Computed values

the reaction Si3H8* → SiH3SiHSiH3* + H* on Si-terminated C54-TiSi2(111) precovered with 3.7 N(CH3)2 per nm², 1.36 nm² cell by optB88-vdW//rev-vdW-DF2 (remark: the same calculation in rev-vdW-DF2 missed its lab check on clean surfaces' barriers; the surface itself rearranges; the layer rearranges into a higher form than its reference, and a lower one may exist) -> reverse Ea relative to isolated adsorbed products 0.59 eV